First-principles data

## PtZn3 (space group Pm-3m)
r²SCAN results
density: 11.63 g/cc
energy above the convex hull of competing phases: 46 meV atom⁻¹
E_coh: 2.92 eV per atom
electronic DOS g(E_F): 0.26 per eV per atom

## Sc4SbTe3 (space group I4/mmm)
r2SCAN+rVV10 results
volume: 25.2 Å³ per atom

## RbH (space group P63/mmc), temperature: 300
Boltzmann equation in r2SCAN results
r2SCAN average phonon linewidth-to-frequency ratio at 300 K: 11.0 %

## (001)-oriented tetragonal scheelite VBiO4 surface
r²SCAN results
surface energy: 0.43 J/m²

## Sc2BeS4 (space group Fd-3m)
r2SCAN+rVV10 results
density: 2.86 g/cc
energy above the convex hull of competing phases: 72 meV atom⁻¹
E_coh: 5.38 eV per atom

## Pd2Mn (space group Pnma)
r²SCAN results
compression modulus: 154 GPa

## Cr12O19 (space group R-3)
r2SCAN+U results
E_f: -2.26 eV per atom

## CdSbP (space group P41212), temperature: 300
Boltzmann equation in PET-MAD, on a structure that the potential relaxed and DFT didn't results
average phonon thermal conductivity at 300 K from Boltzmann transport with an ML potential: 2.95 W/mK
κ_ph at 300 K along the most thermally conductive direction, from the BTE using a machine learning potential (MLP): 3.06 W/mK
κ_L along the lowest-κ direction at 300 K (MLIP, BTE): 2.72 W/mK
highest-to-lowest directional ratio of lattice thermal conductivity κ_l at 300 K obtained by solving the BTE with a machine learning potential (MLP): 1.12
average isotopically pure lattice thermal conductivity at 300 K (BTE, machine-learning potential): 2.98 W/mK
average phonon broadening relative to mode frequency at 300 K from the BTE with a machine-learning force field: 1.24 %